HSE predicts that a (100) slab of BaCo2Ga5 intermetallic [Immm, orthorhombic] (4.0 Å film) (remark: doubtful: it includes the strain energy of another functional's geometry) has a surface formation energy of 1.04 J/m^2.

LDA predicts that a (100) slab of Rb2SiH5F [I4mm, tetragonal] (5.7 Å film) (remark: doubtful: it includes the strain energy of another functional's geometry) has a surface formation energy of 0.24 J/m^2.

r²SCAN gives a (10-10) slab of ReB2-type tungsten diboride (7.6 Å film) a surface formation energy of 3.35 J/m^2.

GGA-PBEsol predicts that a (101) slab of Ti4MoN4 (titanium molybdenum nitride) [I4/m, tetragonal] (10.7 Å film) has a surface formation energy of 2.75 J/m^2.